DFT results

r2SCAN+D3(BJ) gives a sheet of Zr4TaS10 in C2/m (1 layer) a formation energy from the elements of -1.65 eV/atom.
r2SCAN predicts that Hg$_{2}$Mo$_{2}$Ni$_{3}$Ir in I4mm, no. 107 has a formation energy from the elements of 0.12 eV/atom.
r2SCAN+rVV10 gives Ir$_{6}$Al$_{2}$B in Fm$\bar{3}$m, no. 225 a formation energy from the elements of -0.41 eV/atom.
TM gives HfTa4Si3 in I4/mcm (remark: doubtful: it includes the strain energy of another functional's geometry) a formation energy from the elements of -0.66 eV/atom.
HSE06 predicts that CaPd$_{4}$Ga$_{6}$ in P$\bar{6}$m2, no. 187 has a formation energy from the elements of -0.71 eV/atom.
PBEsol predicts that In$_{4}$Ta$_{3}$NbO$_{16}$ in C2, no. 5 has a formation energy from the elements of -2.38 eV/atom.
PBEsol predicts that Sc$_{3}$CuZn$_{2}$CdSi$_{2}$ in Amm2, no. 38 has a formation energy from the elements of -0.57 eV/atom.
HSE06 gives Ti2Pt2CoCu3 in Pm a formation energy from the elements of -0.39 eV/atom.
PBEsol predicts that Li$_{2}$SnS$_{2}$O in P1, no. 1 has a formation energy from the elements of -1.20 eV/atom.
PBEsol predicts that Nb5Co5RuPt in Imm2 has a formation energy from the elements of -0.15 eV/atom.
PBEsol predicts that Ba$_{3}$Sr$_{5}$Ca$_{2}$Zn$_{2}$ in Imm2, no. 44 has a formation energy from the elements of -0.04 eV/atom.
LDA predicts that BaSbAs in P3m1, no. 156 (remark: doubtful: it includes the strain energy of another functional's geometry) has a formation energy from the elements of -0.74 eV/atom.
rMS-RPBEl predicts that VSe$_{2}$ in C2/m, no. 12 (remark: doubtful: it includes the strain energy of another functional's geometry) has a formation energy from the elements of -0.60 eV/atom.
HSE06 gives HfZr$_{3}$Ti$_{4}$As$_{4}$ in Amm2, no. 38 a formation energy from the elements of -1.11 eV/atom.
HSE06 predicts that Ga$_{7}$N$_{3}$Sb$_{2}$As$_{2}$ in P1, no. 1 has a formation energy from the elements of -0.16 eV/atom.
PET-OMat-S (machine-learned potential) predicts that TaV$_{7}$Cr$_{2}$Mn$_{2}$ in I4mm, no. 107 has a formation energy from the elements of -0.13 eV/atom.